Simulation summary

intermetallic Pt3Fe4 in R3 by DFT-r2SCAN → density 13.96 g/cm³, mean distance to the nearest neighbour 2.578 Å, lattice constant a 7.048 Å, lattice constant c 6.706 Å, mean distance from the Fe site to its 12 nearest neighbours 2.687 Å
tantalum molybdenum oxide Ta2MoO8 in Cmm2, ε_biax = +2.4% in the (100) plane, all other strains zero by DFT-PBEsol → hole mass (harmonic mean over directions) 2.550 m_e, energy relative to the unstrained cell 20.39 meV/atom, mean in-plane stress, positive in tension 9.289 GPa
gold nickel tin antimonide Au7Ni2Sn2Sb in P-3m1, at 12 GPa by DFT-PBEsol → volume 16.2 Å³/atom
FeMnCo2Pd8 in P-31m by HISS → net magnetic moment 1.10 μB/atom
Sr2Au6Pb in Fm-3m by PET-MAD-S 1.6 (machine-learned potential) → shear modulus (Hill average) 11.40 GPa, Young's modulus (Hill average) 32.17 GPa, elastic constant C11 93.26 GPa, elastic constant C12 44.43 GPa, elastic constant C44 6.46 GPa, Poisson's ratio (Hill average) 0.412
MnRhO4 in P21 by vdW-DF-cx → net magnetic moment 0.38 μB/atom
intermetallic Hf2CrPt in P4/mmm by OFR2 → density of states within about 0.2 eV of the Fermi level 0.631 states/eV per atom, mean Fermi velocity 4.205 10⁵ m/s, spin polarisation near the Fermi level -46.22 %, largest spin moment on one atom 0.824 μB
simple cubic BiBaO3 by HSE12s → calculated band gap 0.00 eV